r2SCAN gives a suspended (001)-oriented film, 1.14 nm in thickness, of tantalum phosphide TaP (#109) (asymmetric slab of 8 atomic layers, ordered F adlayer (9 atoms/nm²) on the Ta-terminated top surface) (remark: not checked against measurements; for the clean film: magnetic here, unlike the bulk, perhaps spuriously) an adsorption energy per F atom (against ½ F2, negative if bound, without zero-point energy) of -5.11 eV.